Simulation summary

HSE06 ΔSCF on r2SCAN+rVV10 geometries gives a Si atom (in C7H9O2Si; bonded to 2 O and C, and to O of the surface) of the adsorbed product of the step O-SiPh(OMe)2* + H2O → O-SiPh(OH)(OMe)* + MeOH (earlier: SiPh(OMe)3 binds at O-H and loses OMe as MeOH) on amorphous SiO2 surface at a coverage of 4.1 OH per nm² (at a coverage of 0.69/nm²) (remark: its lab check passed, but had no case like this; one small patch, and a learned potential made the glass; the surface is metastable, as it has a lower form; the product may have lower forms) a Si 2p3/2 core-level binding energy (CLBE, from the surface's pre-adsorption vacuum level, aligned to one measured peak) of 108.06 eV and a Si 2p3/2 core-level shift with respect to the substrate line of -0.85 eV.

RPBE at r2SCAN's lattice gives an interstitial H atom neighboring interstitial O in monoclinic InGaZnO4 (space group P2/m, no. 10) (Ga and Zn ordered in rows, charge -1, C1 but nearly Cs symmetry, local vibrational mode: the 3rd highest of 4 found about its light atoms) (remark: its lab check passed, but had no case like this; the defect has a further local mode, which wasn't calculated) a vibrational frequency in the harmonic approximation of 795 cm⁻¹.

DD-r2SCAN predicts that Co replacing Hf in monoclinic HfO2 (space group P2_1/c, no. 14) (energetically preferred configuration in each charge state) (remark: the supercell may bias an open shell's anisotropy; not checked against measurements) has a lowest eigenvalue of the elastic dipole tensor in charge state -2, with the Fermi level at the VBM (positive for lattice expansion) of -1.9 eV, an intermediate principal value of the force dipole tensor (elastic dipole, positive for dilation of the crystal) in the -2 charge state, EF at the valence band top of 1.2 eV and a maximum eigenvalue of the elastic dipole tensor Pij for q = -2 and EF = E_VBM (positive = expansive) of 9.0 eV.

HSE06-D3(BJ)//r2SCAN+rVV10 gives the etch step (*Ge)SiCl3 + HCl(g) → *GeH + SiCl4(g) (HCl breaking the last Si-Ge back bond; once the site has reacted with 2 Cl2; Ge in place of two of the site's Si neighbours) on Si(100)(2×1)-Cl, one Cl atop each dimer atom (lateral cell area of 1.18 nm²) (remark: r2SCAN+rVV10 missed its lab check on barriers; a higher saddle may lie on the way; a lower path may exist; includes the strain of a crowded layer; other bonds change too) an activation barrier from an intermediate of 2.45 eV, a transition state energy with respect to the separated reactants of 0.65 eV and an Ea,rev (from the adsorbed products) of 3.50 eV.